Compound, Symmetry, Case, Functional, Remark, Result
"clean Si(001)-2×1, strained by +1.5% in its plane", -, "reaction C (adatom) + Si (top layer) → C (top layer) + Si (adatom) (incorporation of an adatom), 2.44 nm² cell", HSE06-D3(BJ)//r2SCAN+rVV10, not checked against measurements; a bare dimer is flat rather than buckled in some state; on this stretched face a flat dimer may be lower, "incorporation energy, with negative values meaning that incorporation is favored -0.74 eV"
Mo, "Im3̄m, cubic", "CTB on (112), ε∥ = −2% (biaxial, in-plane, tension positive)", r2SCAN, not checked against measurements, fault energy per unit area 593 mJ/m²
HfO₂ in the monoclinic P21/c phase with cation-site fractions of 6.25% Y and 3.12% Ti and a compensating O-site vacancy fraction of 1.56%, -, "fully relaxed, single Hf₂₉Y₂TiO₆₃ SQS", r2SCAN+rVV10, -, effective coordination number of Y 6.7; average bond distance of Y to its bonded neighbors 2.254 Å; effective coordination number of Hf 6.6; average bond distance of Hf to its bonded neighbors 2.124 Å; effective coordination number of Ti 5.4; average bond distance of Ti to its bonded neighbors 1.969 Å
diamond cubic Si, -, "defect pair of a substitutional tellurium impurity and a substitutional boron impurity, lowest-energy configuration for each charge state", r2SCAN, -, "algebraically smallest eigenvalue of Pij, the elastic dipole tensor, in the 0 charge state (positive if the crystal expands) -3.4 eV; intermediate eigenvalue of the elastic dipole tensor in charge state 0 (positive for lattice expansion) -3.4 eV; largest principal value of the elastic dipole tensor in charge state 0 (positive for lattice expansion) -1.3 eV"
electron-impact dissociative attachment of AlH₃(C₂H₄) gas forming AlH₂(C₂H₄) and H⁻, -, -, PBE0-D3(BJ)//ωB97X-D3(BJ), not checked against measurements, thermochemical reaction threshold ΔE(0 K) 2.02 eV
dissociation step *Rh(CH₂CHCH₂)₃ → *Rh(CH₂CHCH₂)₂ + *CH₂CHCH₂ on H/Rh(111) with 5.1 H atoms per nm² already on the surface, -, surface cell area 1.57 nm², rev-vdW-DF2, "this method missed its lab check on clean surfaces' barriers; the clean surface was searched harder than the layer; only an estimate, as no saddle converged; the clean surface's value is doubtful", "change in transition-state energy from the clean surface, with both energies relative to the gas -0.07 eV"
ZnEt2 adsorbed on bare amorphous InGaZnO4, -, "coverage 0.86 per nm², reacted: split into ZnC2H5 (on O) and C2H5 (on In), 1 Zn-C bond opened", rev-vdW-DF2//r2SCAN+rVV10, "not checked against measurements; one small patch, and a learned potential made the glass; other products may be lower", "reaction energy for chemisorption from the gas, with reaction at the surface (negative = exothermic) -2.41 eV"
zinc-blende SiGe, F-43m, "P on Si's site next to interstitial H, an ordered alloy, charge 0, C3v symmetry, local vibrational mode: the 2nd highest of 2, a bend or wag of H across its bond to P, 2-fold degenerate", r2SCAN, may depend on the cell's size and k-points, deuterium isotopic shift Δν in the harmonic approximation (D substituted for the defect H) -255.2 cm⁻¹; harmonic H/D frequency ratio with the defect's H replaced by D 1.398
amorphous In-Zn-O with In:Zn = 1:3, -, "Zn atom (neighbours O at 1.92, 1.94 and 1.94 Å; H at 1.64 Å; nearest metal Zn at 2.68 Å; 1.64 Å from the defect) at an O vacancy holding one H (charge -1; as H on metal; the missing O was bonded to 1 In and 3 Zn; nearest metals Zn at 1.5 Å, Zn at 1.8 Å, In at 2.0 Å, Zn at 2.5 Å and Zn at 3.1 Å)", r2SCAN ΔSCF, "not checked against measurements; a learned potential made the glass; it may ionize in a larger cell; metals trap two of the electrons, and in HSE06 such forms are almost never as stable as charge +1; without the cell's charged background, about 0.2 eV higher per unit of positive charge", "EB(Zn 2p) − ⟨EB(Zn 2p, defect-free film)⟩ -0.01 eV"
amorphous Si3N4 with 4.3 NH2 and 4.3 NH per nm², -, "reaction BuNH2 → C4H11N* (in which the surface's N-Si bond parts; BuNH2 = butylamine), 1.16 nm² cell", ωB97M-V//r2SCAN+rVV10, r2SCAN+rVV10 missed its lab check on barriers; its edge-sharing tetrahedra may be unusually reactive; one patch of a glass that a learned potential made; the slab has a lower form, energy barrier with respect to the adsorbed state 1.03 eV; apparent barrier (transition state vs. separated reactants) 0.11 eV
zinc-blende GaAs, -, hafnium incorporated on the gallium sublattice, G₀W₀@r2SCAN + r2SCAN relaxation energies, "spin-orbit coupling matters here, and is left out; less sure for a partly filled d or f shell; not converged with the cell's size; not checked against measurements", ε(+1/0) − Ev 1.43 eV
reaction TaCl5(g) + 3/2 [AlCl3]2(g) + 7 H2(g) → Al3Ta(s) + 14 HCl(g), -, -, RPBE//rev-vdW-DF2, "this method missed its lab check, putting depositions too far uphill", reaction energy (electronic) 12.54 eV; Gibbs free energy change at 200 °C for gaseous reactants and products each at 1 bar 9.37 eV; Gibbs free energy change at 300 °C for gaseous reactants and products each at 1 bar 8.71 eV; Gibbs free energy change at 400 °C for gaseous reactants and products each at 1 bar 8.07 eV
SiO₂ on the Si₃N₄ substrate in model 2, -, Si atom (bonded to 1 O at 1.60 Å and 3 N at 1.71 to 1.76 Å; 1.1 Å into the amorphous Si3N4 from the interface) in a stack, PBEsol ΔSCF on HSE06 geometries, atoms' shifts narrowly missed their lab check; one small model of the interface; the frozen core made Si's shifts 12% too large in test molecules, "silicon 2p binding energy minus its average over the interior of the amorphous Si₃N₄ layer 0.24 eV; Si 2p binding-energy shift in the initial-state approximation, referenced to the mean line inside the amorphous Si₃N₄ layer 0.01 eV; final-state part of the Si 2p CLS (vs. a-Si₃N₄ interior mean) 0.23 eV"
"loss of one H atom from adsorbed CH₃C(CH)(CH₃)NH₂ to the Ru(0001) surface, leaving CH₃C(C)(CH₃)NH₂* and H*", -, -, harmonic transition-state theory on rev-vdW-DF2, this method missed its lab check on barriers, "base-10 logarithm of the forward reaction rate constant in s⁻¹ at 200 °C 11.4; base-10 logarithm of the forward reaction rate constant in s⁻¹ at 300 °C 11.7; base-10 logarithm of the forward reaction rate constant in s⁻¹ at 400 °C 11.9; log₁₀(k_−1/s⁻¹), reverse step, per site with θ = 1 for each reacting adsorbate, T = 300 °C 6.2"
the gas-phase ion-pair formation e⁻ + ZnMe(iPr) → ZnMe⁻ + iPr⁺ + e⁻, -, -, CCSD(T)//ωB97X-D3(BJ), not checked against measurements, thermochemical reaction threshold ΔE(0 K) 9.40 eV
amorphous indium gallium zinc oxide with an atomic ratio of In:Ga:Zn = 1:1:2, -, "O atom (bonded to 2 Ga and 1 Zn at 1.84 to 2.04 Å), pristine structure from quench run 3", r2SCAN with semicore states, such values missed their lab check; a learned potential made the glass, oxygen-17 quadrupolar coupling C_Q 5.02 MHz
amorphous SiO₂ surface bearing 4.1 OH groups per nm², -, "reaction O-H* + (O)2WF4* → (O)3WF3* + HF (later ligand exchange; following O-H* + WF6 → O-WF5* + HF and then O-H* + O-WF5* → (O)2WF4* + HF; the grafted W is bonded to two O of the surface), 1.45 nm² surface cell", r2SCAN+rVV10, not checked against measurements; may be largely strain; one patch of a glass that a learned potential made, "energy change of reaction, final state = separated products 1.15 eV; ΔEr to the adsorbed product state, prior to desorption 1.91 eV"
Si dangling bond (Si_2Ge≡Si•) near the interface between nitrided SiO₂ and Si₀.₇₅Ge₀.₂₅(110) strained to the Si lattice, -, 0.7 Å from interface 1 on the Si₀.₇₅Ge₀.₂₅ side, HSE06, one site in one model; this method failed its lab check on Si and SiC, "defect transition level above the valence band of Si₀.₇₅Ge₀.₂₅ for charge 0 → -1, without lattice relaxation after the transition 1.06 eV; structural relaxation energy after vertical charging, q = 0 to q = -1 0.38 eV; defect transition level above the valence band of Si₀.₇₅Ge₀.₂₅ for charge -1 → 0, without lattice relaxation after the transition 0.26 eV; structural relaxation energy after vertical charging, q = -1 to q = 0 0.42 eV; ΔQ = (Σ mi ΔR_i²)^½ between charge states 0 and -1 3.1 amu^½ Å"
gas-phase dipolar dissociation e⁻ + Ir(OH) → Ir⁺ + OH⁻ + e⁻, -, -, ωB97M-V//ωB97X-D3(BJ), not checked against measurements; a ground state's spin is unsure, thermochemical reaction threshold ΔE(0 K) 10.52 eV
gaseous BOCl, -, name: chlorooxoboron, ωB97M-V//ωB97X-D3(BJ), -, B 2s contribution to the orbital occupied by the extra electron at the optimized anion geometry 36 %; B 2p contribution to the orbital occupied by the extra electron at the optimized anion geometry 21 %; Cl 3p contribution to the orbital occupied by the extra electron at the optimized anion geometry 17 %; O 2p contribution to the orbital occupied by the extra electron at the optimized anion geometry 14 %; fraction of the relaxed anion's excess-electron orbital outside the occupied free-atom shells 11 %; rms radius of the added electron's orbital at the anion equilibrium geometry 1.9 Å
gas-phase dissociation IrMeCl → IrMe + Cl, -, -, CCSD(T)//ωB97X-D3(BJ), not checked against measurements; a ground state's spin is unsure, bond cleavage energy at 0 K 3.27 eV
Al(C₂H₅)₂Cl on Al/Sc-terminated Al₃Sc(111), -, -, rev-vdW-DF2, -, shortest adsorbate-surface Al-Al bond length 2.89 Å; smallest bond length between Al of the adsorbate and Sc of the surface 3.23 Å; smallest bond length between Cl of the adsorbate and Sc of the surface 2.55 Å; intra-adsorbate Al–C bond length 2.00 Å; C-C bond length of the adsorbed species 1.53 Å; intra-adsorbate Al–Cl bond length 2.30 Å
a-ZrO₂, -, "one N2 molecule, at one supercell's bottleneck, with a closest N–O contact of 2.03 Å and its centre 1.51 Å from the nearest atom of the empty host", transition-state theory on r2SCAN+rVV10, "not checked against measurements; a learned potential made the glass; for the intact gas, which may also react with the glass; one of the path's saddles is unconfirmed, so the barrier may be too low; a lower path may be missing; uncertain by an order of magnitude or more; a real film may be far more permeable", log10 of that cell's dilute-gas permeability in mol/(m s Pa) at 25 °C -101.1; log10 of that cell's dilute-gas permeability in mol/(m s Pa) at 200 °C -69.6; log10 of that cell's dilute-gas permeability in mol/(m s Pa) at 400 °C -53.6
the aqueous cleavage of the Ge-H bond of GeH(GeH3)F-H (a cluster model of germanium) by HF2⁻, -, "3 further explicit waters, etchant at 1 mol/L, an alternative to the lowest path found, associative path", ωB97M-V/SMD//B3LYP-D4, "this method missed its lab check; rough, as a constrained structure stands in for a saddle; ωB97M-V's barriers for Ge and SiGe are far above those from measured etch rates", Gibbs free energy of activation ΔG‡ at 25 °C for the greatest climb from the reactants or any previously reached minimum 123.7 kJ/mol